DFT results

AgCu7 (Cmmm), Li substituting for Ag, 1 in 4; HSE06 (remark: doubtful: it includes the strain energy of another functional's geometry); substitution energy E_sub: -0.40 eV
NbW (P4/nmm), (001) surface, 12.9 Å film; LDA; electron work function: 4.12 eV
EuIn4 (#12), (110) slab, thickness t = 8.8 Å; HSE06 (remark: doubtful: it includes the strain energy of another functional's geometry); surface formation energy: 0.55 J/m^2
GaIn2Se2Te, neutral vacant gallium site (next to 1 In and 3 Te) in a sheet, calculated in a cell of 36 atoms; r2SCAN; vertical height h between the lowest and highest atoms: 5.628 angstrom; average displacement of first-nearest-neighbor atoms away from the defect site: -0.448 angstrom; greatest distance moved by any host atom: 0.783 angstrom
Ba2InTe4 (P21/m); HSE06; density of states N(E) averaged over approximately E_F ± 0.4 eV: 0.052 states/eV per atom
elpasolite Cl6Cs2NaYb, oxygen dopant on a chlorine site, 1 out of 24; PBEsol; lattice parameter a: 10.54 angstrom; volumetric strain based on volume per atom: -1.096 %
CaPdRhY (#216); r2SCAN; lattice parameter a: 6.892 angstrom
AuCaF4 (#140), neutral vacant fluorine site, 24-atom cell, μ_i = μ_i(pure element); PBEsol; E_f: 2.27 eV
AlGeO3 (#162); MS-PBEl; calculated bandgap: 3.86 eV
IrSnTe4 (#12), (010) slab, thickness t = 8.2 Å; LDA (remark: doubtful: it includes the strain energy of another functional's geometry); surface formation energy: 0.76 J/m^2
hexagonal Si3Ti5, vanadium dopant on a titanium site (8-fold site), 1 out of 30; HSE06; substitution energy E_sub: -0.15 eV
BiSc5Si2 (#69), antimony dopant on a silicon site, 1 out of 8; mBEEF (remark: doubtful: it includes the strain energy of another functional's geometry); substitution energy E_sub: -0.18 eV
La8Pd5Pt (#82), neutral vacant lanthanum site (next to 3 Pd), 28-atom cell, μ_i = μ_i(pure element); r2SCAN; E_f: 1.83 eV
GaGeMg4Pt2 (#187); SevenNet-0 (machine-learned potential); cell volume per atom: 18.1 Å³/atom
C4Hf2NbV (#2), boron dopant on a carbon site (next to 3 Hf, 1 Nb and 2 V), 1 out of 16; HSE06 (remark: doubtful: it includes the strain energy of another functional's geometry); substitution energy E_sub: 0.39 eV
AsBiSr (#63); SG4 (remark: doubtful); density of states N(E) averaged over approximately E_F ± 0.2 eV: 0.360 states/eV per atom
KMnTe2 (#119), (100) slab, thickness t = 6.4 Å; TM (remark: doubtful); electron work function: 3.82 eV
Cd2STe (R3m), neutral Cd-on-Te antisite (site 2 of 4), 48-atom cell, from the pure elements; PBEsol (remark: doubtful); E_f: 2.72 eV
Cu10MgSr (#47); HSEsol; density of states N(E) averaged over approximately E_F ± 0.4 eV: 0.267 states/eV per atom
C3Ta2Zr (#139), (001) slab, thickness t = 13.5 Å; PBEsol; density of states N(E) averaged over approximately E_F ± 0.2 eV: 0.343 states/eV per atom
GeSe2 (I-42d), I substituting for Se, 1 in 32; r2SCAN; substitution energy E_sub: 1.17 eV
ordered Sc0.125Ga0.625Al0.25N (#8), neutral vacant nitrogen site (site 4 of 8), 32-atom cell, μ_i = μ_i(pure element); r2SCAN (remark: doubtful: a missing or small moment may come from starting with too little spin, or none); E_f: 4.95 eV
Al2Y3 (#127), neutral antisite aluminum on the yttrium sublattice (4-fold site), calculated in a cell of 30 atoms; HSE06; density of states N(E) averaged over approximately E_F ± 0.4 eV: 0.692 states/eV per atom
Ba2CuZn (#194); r2SCAN; lattice parameter a: 4.508 angstrom; length of lattice vector c: 17.16 angstrom